Simulation summary

RbBa2TaO5 (1 0 0) (No. 71), 8.1 Å thick layer by HSE -> calculated smallest direct gap 3.454 eV
MoPd2 (0001) (No. 166), 20.2 Å thick layer by BLYP -> work function 3.91 eV
VAl5, (10-10) film, about 13 Å thick ({11-20} on the underlying hexagonal axes), with Ga for the outermost Al by r²SCAN (remark: doubtful) -> magnetic moment 0.17 μB/atom
silicon(IV) oxide (SiO2) (No. 182), substitutional Li on the Si site (Li_Si), substituted fraction x = 1/12 by GGA-PBEsol -> substitution energy 10.81 eV
Hf5Fe2Au (No. 140), neutral missing Hf atom (V_Hf) (14-fold site), 32-atom host supercell by optB86b-vdW -> density of states within about 0.4 eV of the Fermi level 0.898 states/eV per atom
Ho2CN2O2 (P-3m1) by HSE -> magnetic moment 1.14 μB/atom
Cs5H4Br (C2/m), (100) surface, 13.2 Å film by HSE -> surface energy 0.16 J/m2
BaLaTe2 (No. 166), substitutional P on the Te site (P_Te), substituted fraction x = 1/14 by LDA (remark: doubtful: it includes the strain energy of another functional's geometry) -> substitution energy 0.47 eV
ordered InP0.4As0.4Sb0.2 (No. 8) by GGA-PBEsol -> lowest optical phonon at the zone centre (negative if imaginary) 38.71 cm⁻¹
Ti4RuCoCu2 (P4mm) by GGA-PBEsol -> magnetic moment 0.09 μB/atom
TiNi2Cu (1 0 0) (No. 59), 6.3 Å thick layer by HSE12s (remark: doubtful: it includes the strain energy of another functional's geometry) -> surface energy 1.93 J/m2
CuHg2GaS4 (No. 121) by SevenNet-0 (machine-learned potential) -> volume 22.8 Å³/atom